First-principles data

With LDA, we obtain for O substituting for N in CdZrN2 (space group R-3m) (1 in 14) a calculated widest gap near the Fermi level of 1.752 eV and a calculated gap between filled and empty levels of 0.000 eV.